Calculated properties

- bixbyite indium oxide, P_{O} defect, charge +2, spin 1/2, about C1 symmetry, nucleus: In with 5 O at 2.11 to 2.23 Å and 1 P at 2.74 Å, 2.74 Å from the atom with the most spin: DD-PBE0 on HSE06 geometries (remark: this charge is never the stable one) CQ(¹¹⁵In) 218 MHz, spin density integrated over the atom's Voronoi cell 0.045 electrons
- MoSi2 (molybdenum disilicide) (I4/mmm), calcium impurity atoms dissolved, chemical-potential range limited by precipitation of the pure elements or by vacancies forming spontaneously, without other compounds as competing phases: RPBE on r2SCAN geometries (remark: the same calculation in r2SCAN missed its lab check; may not be converged with the cell's size; this route is in doubt) Q (V_Si mechanism, equilibrium, Mo-rich, from the most stable site) 1.79 eV, equilibrium Ea for Si-vacancy-assisted diffusion from the ground-state site, Si-rich 2.98 eV
- Ge(100)-(2×1):OH,H (one OH and one H per dimer, same-side OH ordering along the row), recoil ejection of GeH from the surface, single trajectory, recoil energy 8.223 eV, whole GeH group kicked along the outward surface normal, 3 Ge–Ge bonds to the surface, group's Ge atom 2.12 Å below the topmost atom, 1.28 nm² cell, 0 K: r2SCAN molecular dynamics maximum restoring force on GeH 4.08 eV/Å, GeH displacement along the outward normal at peak force 1.09 angstrom, GeH desorption angle, measured from the normal as it comes clear 29 °, lateral kinetic energy of GeH as it clears the surface 0.24 eV, E_kin (rot. + vib.) of the outgoing GeH as it escapes the surface 0.41 eV, slab KE as the GeH fragment clears the surface 0.59 eV
- α-cristobalite SiO2(101) with 4.9 single silanols per nm², Si atom (in H5O3Si2; bonded to 3 H and Si) of the adsorbed product of the step O-SiH2(SiH3)* + O3 → O-SiH(SiH3)(OOOH)* (earlier: Si3H8 binds at O-H and loses SiH3 as SiH4), coverage 0.61 per nm²: PBEsol ΔSCF on r2SCAN+rVV10 geometries (remark: its lab check passed, but had no case like this; the product may have lower forms) EB(Si 2p3/2) (adsorbate-free surface E_vac = 0, calibrated to one experimental line) 105.98 eV, Si 2p3/2 core-level shift with respect to the substrate line -2.42 eV
- wurtzite gallium nitride (P63mc), Ta_{Ga} defect, charge +1, spin 1/2, about Cs symmetry, nucleus: Ga with 4 N at 1.94 to 1.98 Å, 3.28 Å from the atom with the most spin, mean of 2 alike: DD-PBE0 on HSE06 geometries (remark: rough, as it's sensitive to the k-mesh; the isotropic part lacks core polarization) Fermi contact term for ⁶⁹Ga 36.3 MHz, anisotropic part (A∥ − a_iso)/2 of the ⁶⁹Ga hyperfine interaction 2.26 MHz
- a-In-Ga-O (cation ratio In:Ga = 1:5), O atom (bonded to 3 Ga; 2.93 Å from the defect) at an O vacancy holding one H (charge -1; as H on metal; the missing O was bonded to 1 In and 2 Ga; nearest metals Ga at 1.6 Å, Ga at 2.0 Å, In at 2.2 Å, Ga at 3.3 Å and Ga at 3.3 Å): HSE06 on r2SCAN geometries (remark: such values missed their lab check; a learned potential made the glass; metals trap two of the electrons, and in HSE06 such forms are almost never as stable as charge +1) ¹⁷O quadrupolar coupling constant C_Q 5.70 MHz
- interstitial Sb in amorphous La2O3, cell average, taking the minimum-energy configuration from each cell: PBEsol on r2SCAN geometries (remark: not checked against measurements; a learned potential made the glass; this method may prefer other sites; charge or spin leaves the guest in some cells; an electronic state is unsure; a charge between them is left out, as it didn't stay on the guest) (+5/+3) transition level above the valence band 0.50 eV
- a-In-Ga-O (cation ratio In:Ga = 1:2), O atom (bonded to 1 In and 2 Ga; 2.90 Å from the defect) at interstitial H (charge +1; as a hydroxyl; nearest metals Ga at 2.3 Å, In at 2.6 Å, In at 2.6 Å, Ga at 2.7 Å and Ga at 2.7 Å): DFT (r2SCAN) (remark: such values missed their lab check; a learned potential made the glass) ¹⁷O quadrupolar coupling constant C_Q 5.39 MHz, EFG asymmetry parameter η 0.57
- amorphous HfF4, ligand transfer F* + Sn(acac)2 → acac* + SnF(acac), which hands acac to a top Hf atom (originally bonded to 6 F), 1.39 nm^2 surface supercell: ωB97M-V//r2SCAN+rVV10 (remark: not checked against measurements; one site of one small amorphous model) reaction energy at infinite separation of both reactants and products -1.15 eV
- SiC (silicon carbide) (F-43m), stretched equally in all directions within (111), thickness unconstrained: HSE06 on r2SCAN geometries (remark: not checked against measurements) ideal strength under biaxial loading estimated at the strain where the r2SCAN stress–strain curve peaks 50.0 GPa
- Si(111)(2×2) + 5.2 Br/nm², adsorbed on the bare adatom–rest-atom surface, 1.53 nm^2 surface supercell: r2SCAN+rVV10 (remark: a rebuilt layer, which a real surface needn't reach) back bonds broken per computational cell 7
- AlH2(CH3) on Al/Ru-terminated RuAl(110): r2SCAN+rVV10//rev-vdW-DF2 (remark: the same calculation in rev-vdW-DF2 missed its lab check; a bond is so stretched that an adsorbate may be little more than its pieces; the slab's lower magnetic state isn't used) surface binding energy of the adsorbate, Eb (negative if bound) -4.42 eV, formation energy (reference species: Al(s), CH4(g), H2(g)) -2.67 eV
- reaction Cu(hfac)(vtms)* → Cu(vtms)* + hfac* on Al-terminated θ-CuAl2(001) precovered with 1.6 hfac per nm², 1.83 nm² cell, hfac: hexafluoroacetylacetonate, vtms: vinyltrimethylsilane, SiC5H12: optB88-vdW//rev-vdW-DF2 (remark: the same calculation in rev-vdW-DF2 missed its lab check on clean surfaces' barriers; the surface itself rearranges; the layer rearranges into a higher form than its reference, and a lower one may exist) reaction barrier measured from the adsorbed reactant 0.99 eV
- the gas-phase ligand exchange Mo(CH3)3F3 + Al(CH3)3 → Mo(CH3)4F2 + Al(CH3)2F: PBE0-D3(BJ)//ωB97X-D3(BJ) (remark: not checked against measurements) molar reaction enthalpy ΔrH at T = 298 K -76.1 kJ/mol
- diffusion of the interstitial C along the coincidence interface of tetragonal MoSi2(110) with N-terminated TiN(111), periodic interface cell with 4:9 surface cells, 0.1° between the lattices, TiN strain 0.9% × 0.6%: RPBE (remark: the same calculation in r2SCAN missed its lab check; an idealized interface; some host atoms leave their sites in the lowest form) defect segregation energy with respect to bulk MoSi2 (negative = bound) -3.20 eV
- zinc-blende indium phosphide (F-43m), migration of the Sc_{In}–V_{In} pair, path: the lowest for long-range travel, charge -3: DFT (r2SCAN) (remark: a rival form or path lies close; this method missed its lab check) migration barrier at a hydrostatic volumetric strain of -1.5% 1.603 eV, migration barrier at a hydrostatic volumetric strain of +1.5% 1.605 eV, migration energy at -2% biaxial strain in the (001) plane for the most favorable orientation 1.466 eV, migration energy at +2% biaxial strain in the (001) plane for the most favorable orientation 1.483 eV, lowest migration barrier over all orientations with uniaxial stress along [110] giving -1% strain 1.547 eV, lowest migration barrier over all orientations with uniaxial stress along [110] giving +1% strain 1.576 eV
- F at a subsurface interstitial site of Al-terminated NiAl(100), 1.5 fluorine atoms per nm², in the most stable of the sites lying 2.15 to 4.3 Å under the surface: BEEF-vdW on rescaled rev-vdW-DF2 geometries (remark: the same calculation in rev-vdW-DF2 missed its lab check on pure metals; the clean slab may be magnetic) absorption energy of fluorine with respect to gaseous HF minus half a molecule of H2 (negative values are exothermic) 2.74 eV
- gas-phase proton-transfer reaction Si(CH3)(OH)3 + H2O → Si(OH)4 + CH4: r2SCAN-D4//ωB97X-D3(BJ) (remark: the same calculation in ωB97M-V missed its lab check on activation energies) ΔH‡ (298 K, singlet path, vs. separated reactants) 134.9 kJ/mol
- transition-state structure for N diffusing into the Ru(10-11) slab, most weakly bound N adatom at a coverage of 4.5 atoms/nm² (3 per cell), the rest remaining adsorbed, between its most stable surface site and its most stable subsurface site within 2.15 Å of the surface: rev-vdW-DF2 ν⊥(N) (lower of two modes perpendicular to the path, fixed host) 441 cm⁻¹, wavenumber ν̃ of the higher of two localised N modes across the path in a static lattice 766 cm⁻¹
- α-alumina (R-3c), nearest-neighbor C_{O}–Ga_{Al} pair, charge -1, spin 1/2, about C1 symmetry, nucleus: Ga with 1 C at 1.86 Å and 5 O at 1.92 to 2.20 Å, part of the defect, 1.86 Å from the atom with the most spin: PBEsol on HSE06 geometries (remark: the isotropic part lacks core polarization) Fermi contact term for ⁶⁹Ga -105 MHz, anisotropic part (A∥ − a_iso)/2 of the ⁶⁹Ga hyperfine interaction 8.87 MHz
- bare Pt(111), Cl atom (in Cl3Si; bonded to Si; one of 3 alike) of the adsorbed product of the step SiCl4 → SiCl3* + Cl*, coverage 0.94 per nm²: r2SCAN+rVV10 (remark: the program warned about the relaxation's electronic state; the product may have lower forms) r(Cl-Si) 2.06 angstrom, vertical position with respect to the top non-H surface atom prior to adsorption 3.2 angstrom
- Sn dopant at the coincidence-site-lattice interface between Mo(110) and two stacked graphene sheets, area per solute 1.12 nm², commensurate at 16:22 surface cells, twist angle of 6.2°, in-plane strains of -0.1% and -2.6% in the graphene: r2SCAN+rVV10 (remark: the same calculation in r2SCAN missed its lab check; an idealized interface, with no sites tried inside the graphene) Δ(2γ_int) per solute atom in the Rice-Wang model, solute on the Mo fracture surface (negative = embrittling) -0.90 eV, areal change in interface separation energy caused by the solute, solute left on the Mo surface -0.13 J/m²
- a free-standing (110) film of 6 cation layers cut from rutile (P42/mnm) GeO2, 2×1 cell, bare, doped with 2 N for O and 1 O vacancy per 36 Å² cell, dopants in the outermost cation layer: one-shot HSE06 on r2SCAN+rVV10 orbitals and geometries (remark: the same calculation in r2SCAN+rVV10 missed its lab check) segregation energy relative to dopants at the film center (negative when segregation is favored) -0.837 eV per N
- dangling bond of N3≡Ga• type near the GaN(1-100)/SiO2 interface, 0.7 Å into the GaN from interface 2, total charge 0, reaction: Ga• + HF → Ga-F + H: LC-ωPBE (remark: one path at one site in one model; an end point may not be fully relaxed; more than one step, with one saddle converged; not checked against measurements) Ea,fwd 1.79 eV, reverse barrier 1.15 eV
- gaseous Pt(PF3), name: (trifluorophosphine)platinum: binary-encounter-Bethe (BEB) theory on G0W0 levels//ωB97X-D3(BJ) (remark: not checked against measurements) electron-impact ionisation rate coefficient for Maxwellian electrons at kT = 2 eV 6.1e-16 m³/s, electron-impact ionisation rate coefficient for Maxwellian electrons at kT = 3 eV 4e-15 m³/s, electron-impact ionisation rate coefficient for Maxwellian electrons at kT = 5 eV 2.1e-14 m³/s, electron-impact ionisation rate coefficient for Maxwellian electrons at kT = 10 eV 9.7e-14 m³/s
- short-circuited TiN(111)/Al0.67Sc0.33N(0001)/TiN(111) capacitor with a wurtzite film and Ti-terminated electrodes, 8 cation planes thick, ordered alloy with zigzag chains of the rarer cation, rock-salt TiN strained to fit the film, abrupt single-domain model, with Ta in place of the metal of the electrode's first plane at its top interface, polarized toward the top interface, planes counted from the interface that the polarization points away from: r2SCAN+rVV10 (remark: not checked against measurements; the electrode is strained by up to 5.6%) average cation charge from Bader analysis in cation layer 7 2.22 e, average cation charge from Bader analysis in cation layer 8 2.04 e
- β-gallium oxide, Pb_{Ga} defect, octahedral Ga site, +1 charge state, free-carrier scattering neglected, defect concentration 1×10²⁰ cm⁻³: HSE06 (partly with r2SCAN force constants) + T-matrix and Boltzmann transport (remark: the same calculation in r2SCAN missed its lab check on dopants that give free carriers; the defect's scattering is probably a little low; the longest shear waves are probably too slow) average defect scattering rate of 1 THz phonons from the force-constant difference alone 0.098 ns⁻¹
- oxygen interstitial near the heterointerface of an amorphous HfO2 film on amorphous InGaZnO4, 4.5 Å inside a-InGaZnO4 from interface 2, coordinated by 2 O (q = +2) or by 1 In and 2 Zn (q = -2): TASK (remark: one site in one model; the glass itself may hold the carrier; the defect moves or rebonds away from this site; not converged with the cell's size; its depth differs with its charge; the same calculation in HSE06 missed its lab check) 0/-2 trap level above the valence band edge of amorphous InGaZnO4 0.86 eV
- clean NiSi(010) surface (indexed in Pnma with b as the shortest axis), I atom (bonded to Si, and to Si of the surface) of intact adsorbed SiI4, 0.89 nm⁻² coverage: r2SCAN ΔSCF on r2SCAN+rVV10 geometries (remark: not checked against measurements; the thin slab distorts; the surface is metastable, as it has a lower form; partly dissociated, with a bond stretched by over 18%; at best metastable, as a reacted form is lower) BE(I 3d5/2) + Φ(adsorbate-free surface) − BE(I 3d5/2, I bonded to Si in SiI4 gas) -1.96 eV, I 3d5/2 BE shift, initial-state part (adsorbate-free surface WF added, reference: I bonded to Si in gas-phase SiI4) 0.70 eV, electronic relaxation part of the work-function-corrected iodine 3d5/2 XPS shift vs. I attached to Si in SiI4 vapour (Φ of the adsorbate-free surface added) -2.66 eV
- reaction Rh(C2H4)2(acac)* → Rh(CH3C(O)CHC(CH2)O)(C2H4)2* + H* on Rh(111) precovered with 7.6 CO per nm², 1.57 nm² cell, acac: acetylacetonate: harmonic transition-state theory on r2SCAN+rVV10//rev-vdW-DF2 (remark: the same calculation in rev-vdW-DF2 missed its lab check on clean surfaces' barriers; any barrier to entering the layer is left out; the slab's lower magnetic state isn't used; may be too fast, as any rise to the separated fragments isn't counted) log10(sr) at 300 °C, with sr the reactive sticking coefficient without blocking by the layer 0.0
- RhAl (Pm-3m), W on Rh's site: DFT (r2SCAN) W Bader charge -2.68 e, atomic magnetic moment of tungsten 0 μ_B, relaxation volume ΔV_rel 3.9 Å^3, shortest tungsten-aluminum distance 2.58 angstrom, shortest tungsten-rhodium distance 3.03 angstrom
- zinc-blende gallium arsenide, Mo_{Ga} defect, total spin moment of 1 μB in the 0 charge state and 0 μB in the -1 charge state: DFT (r2SCAN) (remark: the spin is unsure; one charge would lose its carrier to a band; such values missed their lab check) E_rel (q = 0, from the q = -1 geometry) 0.06 eV, electron–phonon coupling strength (Huang–Rhys factor) in charge state 0, from the geometry of charge state -1 2.9, ħΩ (charge 0, 0/-1 configuration coordinate) 20 meV, E_rel (q = -1, from the q = 0 geometry) 0.06 eV, electron–phonon coupling strength (Huang–Rhys factor) in charge state -1, from the geometry of charge state 0 2.9, ħΩ (charge -1, 0/-1 configuration coordinate) 20 meV